First-principles data

When the Sn_C-Be_C associate in carbon [Fd-3m] (charge +1, spin 1/2, about Cs symmetry, nucleus: C with 3 C at 1.50 to 1.52 Å and 1 Sn at 2.00 Å, with the most spin, mean of 2 alike) is calculated with HSE06, the smallest-magnitude principal component of the carbon-13 HFC tensor is 8.37 MHz, the intermediate-magnitude principal value of the ¹³C hyperfine tensor is 8.64 MHz, the principal ¹³C hyperfine coupling constant of largest magnitude is 78.5 MHz and the core contribution to A_iso(¹³C) is -27.5 MHz.